DFT results

| formula | space group | case | theory | remark | result |
|---|---|---|---|---|---|
| LaRu2Si | Cmcm | at 8 GPa | r²SCAN | - | lattice constant a 4.267 Å; lattice constant b 15.98 Å; lattice constant c 4.242 Å; density 8.478 g/cm³; mean distance to the nearest neighbour 2.529 Å; shortest distance from Si to its first shell of neighbours 2.375 Å |
| Ga3Al2N3As2 | Cm | - | SevenNet-l3i5 (machine-learned potential) | - | lowest optical phonon at the zone centre (negative if imaginary) 62.37 cm⁻¹ |
| tetragonal Fe<sub>2</sub>Ni<sub>3</sub>PdRe<sub>4</sub> | P4mm | - | GGA-PBEsol | - | net magnetic moment 0.41 μB per atom |
| cubic CaMgO<sub>6</sub>TaY | F-43m | - | SevenNet-l3i5 (machine-learned potential) | - | lowest optical phonon at the zone centre (negative if imaginary) -287.8 cm⁻¹ |
| TiFeNiGa | F-43m | - | HSE | not the ground state; doubtful | computed band gap 0.00 eV |
| trigonal Se<sub>2</sub>TaTe<sub>2</sub>Zr | P-3m1 | - | rVV10 | - | bulk modulus 36 GPa |
| Ga5AlN2As4 | Cm | -1.5% uniaxial strain along [001] | GGA-PBEsol | - | volume 18.1 Å³ per atom |
| manganese aluminum boride MAB phase | - | - | r²SCAN | - | net magnetic moment 0.18 μB per atom |